amorphous InGaZnO4 of low density (4.75 g/cm³), Ga atom (bonded to 4 O at 1.81 to 1.91 Å) (the lower in coupling of 2 such), defect-free, quenched sample 2 by r2SCAN with semicore states (remark: such values missed their lab check; a learned potential made the glass) => quadrupole interaction constant C_Q of the ⁷¹Ga nucleus -14.5 MHz